Simulation summary

According to DFT (PBEsol), the (010) facet of güggenite (MgCu2O3) (film 9.5 angstroms in thickness) has a vacuum work function of 5.53 eV.

At the DFT (PBEsol) level, the (110) surface of TaTe4 (space group P4/mcc) (9.2 Å film) shows a vacuum work function of 4.09 eV.

At the DFT (PBE) level, the (11-20) facet of CoFe (space group P-6m2, no. 187) (film 8.6 angstroms in thickness) (remark: doubtful) shows a vacuum work function of 4.47 eV.

According to PBE+D3(BJ), a two-dimensional structure of FeS (space group P4/nmm, no. 129) (1-layer) has a vacuum work function of 4.79 eV.